Computed values

compound & symmetry & case & theory & remark & result \\
\hline
Si$_{3}$N$_{4}$ & P6$_{3}$/m & β-Si$_{3}$N$_{4}$ structure, equibiaxial tensile strain in the (10-10) plane, out-of-plane lattice relaxed & DFT (r2SCAN) & - & d(Si–N) of the most stretched bond at biaxial strain ε = 10% 1.872 Å; d(Si–N) of the most stretched bond at biaxial strain ε = 12% 1.903 Å; d(Si–N) of the most stretched bond at biaxial strain ε = 13% 1.918 Å; d(Si–N) of the most stretched bond at biaxial strain ε = 13.5% 1.924 Å \\
gaseous [Zn(SiH3)2]2 & - & - & PBE0-D3(BJ) & - & electric dipole moment 1.04 D; orbital energy of the HOMO -7.11 eV; computed frontier orbital energy gap 4.54 eV; zero-point energy (ZPE) 255.4 kJ mol⁻¹; molar entropy under standard conditions of pressure, 298 K 547 J/(mol K); wavenumber of the strongest IR-active mode in the harmonic approximation 842 1/cm \\
amorphous mixed oxide of indium, gallium and zinc in the atomic proportions 5:1:3 & - & In atom (neighbours O at 2.08, 2.12, 2.14, 2.16 and 2.20 Å; nearest metal Zn at 3.10 Å; 2.26 Å from the defect) at an O vacancy (charge +1; the missing O was bonded to 1 In, 1 Ga and 1 Zn; nearest metals Ga at 1.6 Å, Zn at 1.7 Å, In at 2.3 Å, Zn at 3.4 Å and In at 3.5 Å) & HSE06 on r²SCAN geometries & a learned potential made the glass; it may ionize in a larger cell; this form is never the stable one in HSE06 & spin-up minus spin-down s-electron count in the atomic PAW sphere -0.001 electrons; p-projected spin density integrated over the atomic PAW sphere 0.000 electrons; l = 2 spin population in the atom's PAW augmentation sphere 0.002 electrons \\
gas-phase dissociative ionization e⁻ + SiMe2(OEt) → SiMe(OEt) + CH3⁺ + 2 e⁻ & - & - & PBE0-D3(BJ)//ωB97X-D3(BJ) & not checked against measurements & minimum energy thermochemically required for the reaction at 0 K 12.32 eV \\
H2 adsorbed on Al/Sc-terminated Al3Sc(111) & - & - & rev-vdW-DF2 & - & adsorption-induced change in zero-point energy 0.1 eV; Bader net charge Q$_{ads}$ -0.10 e; adsorption-induced work function change at a coverage of one adsorbate per 1.16 nm² -0.08 eV; highest harmonic vibrational frequency of the adsorbate 3697 1/cm \\
gaseous GaMe2(Me-amd) & - & Me-amd: N,N'-dimethylacetamidinato & PBE0-D3(BJ) & - & electric dipole moment 2.84 D; orbital energy of the HOMO -5.93 eV; computed frontier orbital energy gap 5.58 eV; zero-point energy (ZPE) 532.0 kJ mol⁻¹; molar entropy under standard conditions of pressure, 298 K 499 J/(mol K); wavenumber of the strongest IR-active mode in the harmonic approximation 1614 1/cm \\
amorphous In-Ga-Zn oxide (In:Ga:Zn = 2:3:1) & - & O atom (bonded to 2 In and 1 Ga; 2.25 Å from the defect) at an O vacancy (charge 0; the missing O was bonded to 2 In, 1 Ga and 1 Zn; nearest metals Ga at 1.6 Å, In at 1.7 Å, Zn at 2.1 Å, In at 2.5 Å and In at 3.5 Å) & DFT (r2SCAN) & not checked against measurements; a learned potential made the glass; with the core hole its sign may differ & initial-state O 1s core-level binding energy shift relative to the O average in the defect-free film -0.01 eV; initial-state O 1s core-level binding energy shift relative to the same atom in the defect-free structure 0.26 eV \\
HfI$_{4}$ on a (2×2)-O overlayer at fcc hollows on Ir(111), θ_O = 1/4 ML & - & molecular adsorption, coverage 0.98 nm⁻² & r²SCAN+rVV10 & partly dissociated, with a bond stretched by over 18%; at best metastable, as a reacted form is lower in r2SCAN+rVV10; a bond of the surface opens & shortest adsorbate–surface I–Ir distance 2.72 Å; shortest adsorbate–surface Hf–Ir distance 2.72 Å; shortest adsorbate–surface Hf–O distance 1.86 Å; largest change in Hf-I bond length on adsorption 0.617 Å \\